With DFT-r2SCAN, we obtain for the (001) surface of MgCdZn2O4 in I-42m (ending in half a plane of Zn over 2 O) a change in distance of the outermost Zn atoms from the slab midplane on relaxation of -0.59 angstrom.
Calculations on the (001) surface of La-Pd-In compound LaPd4In2 in I4/mmm (top layer LaPd4, then 2 In) with DFT-r2SCAN yield a vacuum work function of 3.9 eV.
With r2SCAN with HSE06 band edges, we obtain for O_As in ordered BeSiAs0.5P1.5 in C2 a charge-state transition level (+1/0) referenced to the VBM of 1.34 eV, a charge-state transition level (+1/0) under the CBM of 0.34 eV, a charge-state transition level (0/-1) referenced to the VBM of 1.45 eV and a charge-state transition level (0/-1) under the CBM of 0.23 eV.
With DFT-r2SCAN, we obtain for Ca3CoRhO6 in R-3c a calculated bandgap energy of 0.1 eV.
With r2SCAN with HSE06 band edges, we obtain for Mg on Ho's site in Ba2Ho(BO3)2Cl in P21/m (remark: further charges may be stable) a zero-phonon line for electron capture in charge state 0 of 4.32 eV, a reorganisation energy λ for electron capture by a centre of charge 0 of 1.31 eV, a mean energy of the phonons coupled to electron capture by a center of charge 0 of 76 meV, a lower bound on the HR factor for electron capture at charge 0 of 17.4, a classical electron capture barrier ΔE_b (initial charge 0) of 1.73 eV and a PL band maximum ħω_max for radiative capture of a CBM electron in charge state 0 of 3.01 eV.
Calculations on Zr_i in Zr(PO4)F in C2/c (in the growth that favours it most) with r2SCAN with HSE06 band edges (remark: further charges may be stable) yield a defect formation energy ΔH_D,q (q = +4, E_F = E_V) of -9.38 eV, a defect formation energy ΔH_D,q (q = +3, E_F = E_V) of -6.28 eV, a defect formation energy ΔH_D,q (q = +2, E_F = E_V) of -2.82 eV, a defect formation energy ΔH_D,q (q = +1, E_F = E_V) of 1.90 eV and a defect formation energy ΔH_D,q (q = 0, E_F = E_V) of 7.49 eV.
Calculations on N_O in neodymium iodate (Nd(IO3)3) in P21/c (site 4e at 0.36 0.09 0.95) with r2SCAN with HSE06 band edges (remark: further charges may be stable) yield an unpaired electron count at charge +3 of 0.00, an unpaired electron count at charge +1 of 0.00, an unpaired electron count at charge 0 of 1 and an unpaired electron count at charge -1 of 0.00.
With DFT-HSE06, we obtain for Cl on O's site in Al2SiO5 in Pnnm (site 4g at 0.42 0.64 0) a charge-state transition level (+1/-1) referenced to the VBM of 4.73 eV and a charge-state transition level (+1/-1) under the CBM of 2.09 eV.
Calculations on v_B in BaB2Se4 in Cc (site 4a at 0.31 0.14 0.59) with r2SCAN+rVV10 with HSE06 band edges yield a charge-state transition level (-2/-3) referenced to the VBM of 2.43 eV and a charge-state transition level (-2/-3) under the CBM of 0.49 eV.
Calculations on the (11-1) surface of C8H10K2N2Zn in C2/c (ending in H over half a plane of H, H and C) with r2SCAN+rVV10 yield a mean in-plane tensile surface stress of 0.0 N/m.
Calculations on the (Si_N + B_Si) complex in beta-silicon nitride with PBE0 (remark: B_Si–Si_N(-2) can rearrange into a lower defect; B_Si–Si_N can rearrange into a lower defect) yield a complex binding energy (> 0 is attractive) for B_Si[-1] + Si_N[-1] → (B_Si-Si_N)[-2] of 0.21 eV.
Calculations on Cs2CrH4F10 (10-1) in P21/c (top layer H, then F, F and F) with r2SCAN+U yield a change in distance of the outermost H atoms from the slab midplane on relaxation of -0.94 angstrom.
Calculations on F on S's site in CaZnOS in P63mc (in the growth that favours it most) with r2SCAN with HSE06 band edges (remark: further charges may be stable) yield a defect formation energy ΔH_D,q (q = +1, E_F = E_V) of -0.43 eV, a defect formation energy ΔH_D,q (q = 0, E_F = E_V) of 2.50 eV and a defect formation energy ΔH_D,q (q = -1, E_F = E_V) of 4.56 eV.
With DFT-r2SCAN, we obtain for the (101) surface of La2AgBiS5 in Pnma (ending in 2 S over S, from the bulk band edges) a conduction band minimum below the vacuum level of 4.4 eV.
With r2SCAN+rVV10 with HSE06 band edges, we obtain for Cu_i in tellurium (Te) in R-3 (remark: further charges may be stable) a zero-phonon line for electron capture in charge state 0 of 0.46 eV, a reorganisation energy λ for electron capture by a centre of charge 0 of 0.17 eV, a mean energy of the phonons coupled to electron capture by a center of charge 0 of 12 meV, a lower bound on the HR factor for electron capture at charge 0 of 14.4, a classical electron capture barrier ΔE_b (initial charge 0) of 0.13 eV and a PL band maximum ħω_max for radiative capture of a CBM electron in charge state 0 of 0.29 eV.
With DFT-r2SCAN, we obtain for the (100) surface of V-Co-Ga compound V6CoGa in Pm-3 (top layer half a plane of V, then V2Co) a vacuum work function of 4.3 eV.